MFM capacitor at V = 0 (film: Pca21 HfO2 (001), both electrodes: Mo (110)), 8 cation planes (abrupt, single domain), bcc molybdenum strained to the film, P with respect to cubic fluorite, 1/2 O vacancy and 1/2 N addition per outermost cation at the top interface, P pointing toward the top interface; PBEsol with a finer k-mesh on r²SCAN+rVV10 geometries (remark: the same calculation in HSE06 missed its lab check); electron barrier height for polarization directed away from the interface 1.58 eV; electron Schottky barrier height with polarization pointing toward the interface 1.31 eV; φ_Bp at the interface where P points from the electrode into the film 2.80 eV; φ_Bp at the interface where P points from the film into the electrode 3.06 eV
CH2CCC/CoSi2(110) with mixed Co/Si termination; rev-vdW-DF2; adsorbate net charge from Bader charge analysis -1.63 e; adsorption-induced work function change at a coverage of one adsorbate per 1.21 nm² -0.16 eV; wavenumber of the stiffest harmonic adsorbate mode 3107 cm-1
rock salt-type ZnO:Na,Ga (8.33% Na, 8.33% Ga, relative to all cations), fully relaxed Zn40Na4Ga4O48 supercell, one special quasi-random structure; r²SCAN+rVV10 (remark: this method missed its lab check); energy relative to the wurtzite phase 63.7 meV per formula unit
diamond cubic Si in Fd-3m, Te on Si's site next to Zn on Si's site, charge 0, atom: Te with 3 Si at 2.59 Å and 1 Zn at 2.67 Å, part of the defect; r²SCAN ΔSCF (remark: such values missed their lab check, which had only other elements; one k-point can split like atoms by about 0.3 eV); Te 3d BE shift referenced to the tellurium-on-silicon defect with charge +2 -1.01 eV; initial-state term of ΔE_B(Te 3d) (reference: Te on the Si site, defect charge +2) -1.09 eV; final-state screening term in ΔE_B(Te 3d) relative to Te_Si(q = +2) 0.08 eV